{"formula": "MgZn3C4N8", "sg": "R-3m", "xc": "LDA", "directional harmonic mean hole mass ⟨1/m_h*⟩⁻¹ [m_e]": 0.720, "ΔE_mix vs. R-3m MgCN2 and R-3m ZnCN2 [meV atom⁻¹]": 1.106}
{"formula": "AgGaP2S6", "sg": "C2", "xc": "LDA", "directional harmonic mean hole mass ⟨1/m_h*⟩⁻¹ [m_e]": 0.830, "median ħω of optical transitions [eV]": 5.069}
{"formula": "Mg5Se4Te", "sg": "I-4m2, tetragonal", "xc": "r²SCAN", "directional harmonic mean hole mass ⟨1/m_h*⟩⁻¹ [m_e]": 0.733}
{"formula": "KReClF5", "sg": "I4mm, tetragonal", "xc": "r²SCAN", "remark": "doubtful", "directional harmonic mean hole mass ⟨1/m_h*⟩⁻¹ [m_e]": 5.679}
{"formula": "zinc telluride (ZnTe)", "sg": "R-3m, rhombohedral", "case": "freestanding sheet, 1L", "xc": "PBEsol+D3(BJ)", "directional harmonic mean hole mass ⟨1/m_h*⟩⁻¹ [m_e]": 0.223}
{"formula": "Sb2Ga2O4SeS", "sg": "I4mm, tetragonal", "xc": "vdW-DF2", "directional harmonic mean hole mass ⟨1/m_h*⟩⁻¹ [m_e]": 0.651}
{"formula": "CsRbO", "sg": "R3m", "xc": "MGGAC", "remark": "doubtful", "directional harmonic mean hole mass ⟨1/m_h*⟩⁻¹ [m_e]": 5.896}
{"formula": "silver zinc phosphate (AgZnPO4)", "sg": "I-4, tetragonal", "xc": "PBEsol", "remark": "doubtful", "directional harmonic mean hole mass ⟨1/m_h*⟩⁻¹ [m_e]": 3.980}
{"formula": "Mg2HgZnTe4", "sg": "P3m1", "xc": "r²SCAN", "directional harmonic mean hole mass ⟨1/m_h*⟩⁻¹ [m_e]": 0.255}
{"formula": "KMg3CdP3 (potassium magnesium cadmium phosphide)", "sg": "Pmm2, orthorhombic", "xc": "LDA", "remark": "doubtful", "directional harmonic mean hole mass ⟨1/m_h*⟩⁻¹ [m_e]": 0.534}
{"formula": "Cu2MgZnP4O14", "sg": "C2, monoclinic", "xc": "r²SCAN", "directional harmonic mean hole mass ⟨1/m_h*⟩⁻¹ [m_e]": 2.032}
{"formula": "Y4N2Br5Cl", "sg": "Cm, monoclinic", "xc": "r²SCAN", "directional harmonic mean hole mass ⟨1/m_h*⟩⁻¹ [m_e]": 2.772, "ΔE_mix vs. C2/m Y2NCl3 and C2/m Y2NBr3 [meV atom⁻¹]": -2.504}
{"formula": "K2PtTeSe", "sg": "C2/m", "xc": "PBEsol", "directional harmonic mean hole mass ⟨1/m_h*⟩⁻¹ [m_e]": 1.390, "ΔE_mix vs. Immm K2PtTe2 and Immm K2PtSe2 [meV atom⁻¹]": 14.34}
{"formula": "In2Al3GaP4As2", "sg": "C2, monoclinic", "xc": "r²SCAN", "directional harmonic mean hole mass ⟨1/m_h*⟩⁻¹ [m_e]": 0.264, "modulus of rigidity (Hill average) [GPa]": 42.74, "Hill-averaged Young's modulus [GPa]": 108.3, "ΔE_mix vs. Imm2 InAl2P2As and Imm2 InGa2P2As [meV atom⁻¹]": 3.571, "Poisson's ratio (Hill)": 0.267, "empirical-model Hv [GPa]": 6.453}
{"formula": "InGaSe2 (indium gallium selenide)", "sg": "C2/m, monoclinic", "case": "freestanding sheet, 2-layer slab", "xc": "r2SCAN+D3(BJ)", "directional harmonic mean hole mass ⟨1/m_h*⟩⁻¹ [m_e]": 3.473}
{"formula": "In4HfSn2O12 (indium hafnium tin oxide)", "sg": "P1, triclinic", "xc": "MVS", "remark": "doubtful", "directional harmonic mean hole mass ⟨1/m_h*⟩⁻¹ [m_e]": 3.455}
{"formula": "Ba2ZnNSb", "sg": "P21/m, monoclinic", "xc": "WC", "directional harmonic mean hole mass ⟨1/m_h*⟩⁻¹ [m_e]": 0.206}
{"formula": "Mo3S2Se3Te", "sg": "Cm", "case": "sheet, 2 layers", "xc": "r2SCAN+D3(BJ)", "directional harmonic mean hole mass ⟨1/m_h*⟩⁻¹ [m_e]": 1.773}
{"formula": "dichlorodioxomolybdenum(VI) (MoO2Cl2)", "sg": "Cc, monoclinic", "case": "freestanding sheet, 1L", "xc": "rVV10", "remark": "doubtful", "directional harmonic mean hole mass ⟨1/m_h*⟩⁻¹ [m_e]": 2.040}
{"formula": "AsSe2", "sg": "C2/m, monoclinic", "case": "freestanding sheet, 3-layer slab", "xc": "vdW-DF2", "directional harmonic mean hole mass ⟨1/m_h*⟩⁻¹ [m_e]": 0.300}
{"formula": "NaAgGaAlO4", "sg": "I-4, tetragonal", "xc": "PBEsol", "remark": "doubtful", "directional harmonic mean hole mass ⟨1/m_h*⟩⁻¹ [m_e]": 2.426}
{"formula": "Cd3Zn2S2Te3", "sg": "Imm2, orthorhombic", "xc": "PBEsol", "directional harmonic mean hole mass ⟨1/m_h*⟩⁻¹ [m_e]": 0.199, "modulus of rigidity (Hill average) [GPa]": 18.09, "Hill-averaged Young's modulus [GPa]": 48.66, "Poisson's ratio (Hill)": 0.345, "longitudinal sound velocity v_l (polycrystalline) [km s⁻¹]": 3.720}
{"formula": "AuAlSe2 (gold aluminum selenide)", "sg": "I-42d, tetragonal", "xc": "r²SCAN", "directional harmonic mean hole mass ⟨1/m_h*⟩⁻¹ [m_e]": 0.271}
{"formula": "BaCuSbSe3", "sg": "P21/m, monoclinic", "xc": "HISS", "remark": "doubtful", "directional harmonic mean hole mass ⟨1/m_h*⟩⁻¹ [m_e]": 1.068}